Simulation summary

When a (001) slab of CaMg30CrO32 (calcium magnesium chromium oxide) (P4/mmm, #123) is calculated with r²SCAN+U, the H2O adsorption energy at a metal or metalloid cation site is -0.66 eV, the NH3 adsorption energy at a metal or metalloid cation site is -0.61 eV and the relative energy of adsorption ΔEad(H2O) − ΔEad(NH3) at a surface metal or metalloid ion is -0.06 eV.